- the reaction SiH2I2* → SiHI2* + H* on Si-terminated TaSi2(10-12) precovered with 6.5 I per nm², 1.53 nm² cell: rev-vdW-DF2 (remark: not checked against measurements; the surface itself rearranges; an adsorbed state may be short-lived; it may split as it lands; the layer rearranges into a higher form than its reference, and a lower one may exist; the search may have missed a lower arrangement of the layer) reaction energy relative to isolated adsorbed species, without coadsorbate interactions 0.77 eV
- the reaction cyclo[C(CHCH3)CHCHCHCH]* → cyclo[C(CHCH2)CHCHCHCH]* + H* on Al-terminated Ni2Al3(10-11): optB88-vdW//rev-vdW-DF2 (remark: not checked against measurements) reaction energy relative to isolated adsorbed species, without coadsorbate interactions -0.20 eV
- hydroxylated α-Al2O3(0001), with 15.3 bridging OH per nm², reaction O-H* + LaCp3 → O-La(C5H5)2* + CpH (first ligand exchange), 1.37 nm² cell: r²SCAN+rVV10 (remark: not checked against measurements) reaction energy from separated reactants to separated products -0.64 eV, energy change on going from infinitely separated reactants to surface-bound products, before any desorb -1.09 eV, E_des of the gas-phase product 0.45 eV
- amorphous La2Si2O7, reaction Si-O + HF → Si-F + H-O of one molecule with one Si-O bond, at one 1.61 Å bond picked for a low transition state, with the attacked Si bonded to 4 O, and the leaving O to 1 Si and 2 La at angles of 121° and 125° to the bond: r²SCAN on r²SCAN+rVV10 geometries (remark: the same calculation in r2SCAN+rVV10 missed its lab check on reaction energies; a learned potential made the glass; other bonds change too; the search is unsure in glasses with a metal; the attacked bond doesn't fully break) E(product) − E(empty glass) − E(free molecule) -0.49 eV
- reaction TaCp(CO)2* → TaCp(CO)* + CO* on N-terminated ε-TaN(10-11): optB88-vdW//rev-vdW-DF2 (remark: this method puts whole depositions too far uphill; a pose with a barely broken bond is lower) reaction energy relative to isolated adsorbed species, without coadsorbate interactions -0.46 eV
- otherwise bare InAs(110), reaction CH3* + H* → CH4(g) (recombinative desorption) at two bonded surface atoms (In-CH3 and As-H), surface cell area 1.57 nm²: rev-vdW-DF2//r²SCAN+rVV10 (remark: not checked against measurements) overall reaction energy, products separated -0.53 eV, energy of reaction to the adsorbed products (desorption not included) -0.68 eV, desorption energy of the gas-phase product 0.15 eV
- CCCC(CF)O* dissociating to CCCC(C)O* + F* on Al/Cu-terminated η2-CuAl(001) (b < c < a): r²SCAN+rVV10//rev-vdW-DF2 (remark: not checked against measurements; the surface itself rearranges) reaction energy relative to isolated adsorbed species, without coadsorbate interactions -2.30 eV
- reaction Ir(CH2CHCHCH2)(Cp)* → Ir(CH2CHCHCH2)* + (Cp)* on Ir(100): optB88-vdW//rev-vdW-DF2 (remark: this method puts whole depositions too far uphill) reaction energy relative to isolated adsorbed species, without coadsorbate interactions -4.39 eV
- clean RuO₂(110) slab, etch step *OH + *OH → *O + H2O(g) (H2O forming from OH and a neighbouring OH; once the site has reacted with 2 HCl), surface unit cell of 1.18 nm²: rev-vdW-DF2//r²SCAN+rVV10 (remark: not checked against measurements; its electronic state is in doubt; other bonds change too; r2SCAN+rVV10's magnetism here may be an artefact; the initial surface may have a lower form) reaction energy to separated products at the most favourable site found 1.69 eV
- scission of surface-bound CH₃OH into surface-bound CH₃ and OH on Rh(111) predosed with F to 11.9 atoms/nm², 1.01 nm² surface supercell: r²SCAN+rVV10//rev-vdW-DF2 (remark: not checked against measurements; the slab's lower magnetic state isn't used) reaction energy relative to isolated adsorbed species, without coadsorbate interactions 1.24 eV
- AlH(CH₃)₂Cl* dissociation into AlH(CH₃)Cl* and CH₃* on the Al/Ru-terminated RuAl(110) surface: optB88-vdW//rev-vdW-DF2 (remark: this method puts whole depositions too far uphill) reaction energy relative to isolated adsorbed species, without coadsorbate interactions -0.71 eV
- adsorbate-free (101̄0) surface of wurtzite-type ZnO, reaction SiCl3* → SiCl2* + Cl* (further dissociation; following Si2Cl6 → SiCl3* + SiCl3*; the grafted Si is bonded to one O of the surface; SiCl3 = trichlorosilyl), surface cell area 1.34 nm²: rev-vdW-DF2//r²SCAN+rVV10 (remark: not checked against measurements) reaction energy ΔE -0.71 eV